Simulation summary

Y2Pt4ZnGa3 [P-4m2, tetragonal]
functional: SevenNet-0 (machine-learned potential)
c44: 16.81 GPa
VRH Poisson's ratio: 0.449

MgHg2ZnTe4 [P-4m2], on the lattice of CdHg2ZnTe4
functional: PET-MAD-S 1.6+D3(BJ) (machine-learned potential)
c44: 21.89 GPa
VRH Poisson's ratio: 0.334
longitudinal sound speed in the polycrystalline material: 3.106 km/s
shear sound speed (polycrystalline): 1.550 km/s
elastic-constant Debye temperature T_D: 161.6 K

TaMo7 [P4/mmm]
functional: EAM (force field)
c44: 110.5 GPa
VRH Poisson's ratio: 0.304
longitudinal sound speed in the polycrystalline material: 6.093 km/s
shear sound speed (polycrystalline): 3.235 km/s
elastic-constant Debye temperature T_D: 428.4 K

Zr6PtAl2 [P-62m]
functional: MACE-MPA-0 (machine-learned potential)
c44: 56.81 GPa
VRH Poisson's ratio: 0.333
longitudinal sound speed in the polycrystalline material: 4.926 km/s
shear sound speed (polycrystalline): 2.463 km/s
elastic-constant Debye temperature T_D: 299.4 K

Li2NbVSe4 [P-6m2, hexagonal]
functional: PET-OMat-S (machine-learned potential)
c44: 36.57 GPa
VRH Poisson's ratio: 0.239
longitudinal sound speed in the polycrystalline material: 4.577 km/s
shear sound speed (polycrystalline): 2.679 km/s
elastic-constant Debye temperature T_D: 338.8 K

InGa2AlP4 [P-42m]
functional: PET-MAD-S 1.6 (machine-learned potential)
c44: 55.47 GPa
VRH Poisson's ratio: 0.261
Vickers hardness (empirical model): 6.432 GPa
longitudinal sound speed in the polycrystalline material: 5.819 km/s
shear sound speed (polycrystalline): 3.308 km/s
elastic-constant Debye temperature T_D: 393.1 K

Y5As [R-3m, rhombohedral]
functional: SevenNet-l3i5 (machine-learned potential)
c44: 19.66 GPa
VRH Poisson's ratio: 0.334
longitudinal sound speed in the polycrystalline material: 3.830 km/s
shear sound speed (polycrystalline): 1.911 km/s
elastic-constant Debye temperature T_D: 203.7 K

In3GaP4 [I-42m], on the lattice of In3GaAs4
functional: DFT-PBEsol
c44: 41.09 GPa
VRH Poisson's ratio: 0.176
longitudinal sound speed in the polycrystalline material: 4.505 km/s
shear sound speed (polycrystalline): 2.824 km/s
elastic-constant Debye temperature T_D: 309.6 K

BaHg2P2 [P-3m1, trigonal]
functional: PET-MAD-S 1.6 (machine-learned potential)
c44: 18.18 GPa
VRH Poisson's ratio: 0.291
longitudinal sound speed in the polycrystalline material: 3.379 km/s
shear sound speed (polycrystalline): 1.835 km/s
elastic-constant Debye temperature T_D: 205.9 K

Hg2PbSiAs4 [I-42m, tetragonal]
functional: PET-OMat-S (machine-learned potential)
c44: 29.84 GPa
VRH Poisson's ratio: 0.331
longitudinal sound speed in the polycrystalline material: 3.317 km/s
shear sound speed (polycrystalline): 1.668 km/s
elastic-constant Debye temperature T_D: 183.0 K

NiPb4 [P3_121, trigonal]
functional: SevenNet-l3i5 (machine-learned potential)
c44: 7.39 GPa
VRH Poisson's ratio: 0.400
longitudinal sound speed in the polycrystalline material: 2.066 km/s
shear sound speed (polycrystalline): 0.844 km/s
elastic-constant Debye temperature T_D: 94.69 K

Cd4Ag5 [I4/mmm, tetragonal]
functional: SevenNet-0 (machine-learned potential)
c44: 14.95 GPa
VRH Poisson's ratio: 0.415
longitudinal sound speed in the polycrystalline material: 3.105 km/s
shear sound speed (polycrystalline): 1.183 km/s
elastic-constant Debye temperature T_D: 148.5 K